* zinc-blende gallium arsenide, (V_Ga + Sn_Ga) complex, charge -1, spin 1/2, about C1 symmetry, nucleus: As with 4 Ga at 2.45 to 2.48 Å, 4.09 Å from the atom with the most spin: DD-PBE0 on HSE06 geometries (remark: probably depends on the cell's size; sensitive to the k-mesh) C_Q(⁷⁵As) 11.6 MHz, Voronoi spin population of the atom 0.043 electrons